Computed values

Crystal  System  Theory  Remark  Result
substitutional Zn on an Hf site near the amorphous HfO₂/amorphous InGaZnO₄ interface  1.3 Å into the amorphous HfO2 from interface 2, at a site bonded to 6 O  HISS  one site in one model; includes a wider rearrangement of the stack; involves a charge at which the stack's own anions bond to each other; the same calculation in HSE06 missed its lab check  transition level above valence band of amorphous InGaZnO4 (+2/0) 2.16 eV; transition level above valence band of amorphous InGaZnO4 (0/-2) 2.62 eV
carbon on oxygen's site with extra hydrogen near the interface of amorphous SiO₂ on amorphous InGaZnO₄, model 2  3.7 Å into the amorphous InGaZnO4 from interface 1  HISS  one site in one model; one charge is only metastable; the glass itself may hold the carrier; the passivant doesn't stay bonded at the defect; includes a wider rearrangement of the stack; an unsure charge correction; its depth differs with its charge; the same calculation in HSE06 missed its lab check  transition level above valence band of amorphous InGaZnO4 (+7/+5) 3.56 eV